DFT results

r2SCAN+rVV10, from the Fermi surface predicts that eta-Zn<sub>2</sub>Mg has an average plasma frequency of 5.30 eV. r2SCAN+rVV10 gives SrRh4Sb2 [I4/mcm] a degree of current spin polarization (negative when minority-spin dominated) of 16 %, an rms Fermi velocity of 2.12 10⁵ m/s, a smallest unscreened plasma frequency for any polarisation direction of 2.13 eV, a ρλ of 22.9 10⁻¹⁶ Ω m², a ρ<sub>0λ</sub> along the optimal transport axis of 19.6 10⁻¹⁶ Ω m² and a (ρλ)_max (worst axis) of 25.0 10⁻¹⁶ Ω m². r2SCAN+rVV10 gives CuBa [No. 63] a net magnetic moment μ of 0.00 μB per atom. HSEsol predicts that Tl2CdGeTe4 [I-42m] has a net magnetic moment μ of 0.00 μB per atom. r²SCAN gives Cd<sub>2</sub>Au<sub>3</sub>Ba (130) [No. 63] a γ<sub>surf</sub> of 0.65 J m-2. r²SCAN predicts that NbTi<sub>4</sub>Ge<sub>3</sub> (112) [No. 140] has a γ<sub>surf</sub> of 1.96 J m-2. Boltzmann equation in r2SCAN gives In<sub>3</sub>LaN<sub>4</sub> [No. 8] a ratio of coherence conductivity κ<sub>c</sub> to total lattice thermal conductivity κ<sub>L</sub> at 300 K (BTE with the r2SCAN functional) of 0.00 %, an anisotropy factor κ<sub>lat</sub>(max)/κ<sub>lat</sub>(min) at T = 300 K from the BTE with the r2SCAN meta-GGA of 1.66, a minimum over directions of the r2SCAN lattice thermal conductivity (LTC) at 300 K of 14.2 W/mK, a mean ratio of phonon line width to phonon frequency at 300 K (DFT-BTE, r2SCAN) of 0.60 % and a mean κ<sub>lat</sub> at T = 300 K obtained by solving the phonon Boltzmann equation with r2SCAN force constants of 19.04 W/mK. r²SCAN predicts that the (301) surface of Ba5Bi3O [I4/mcm] has a γ<sub>surf</sub> of 0.48 J m-2.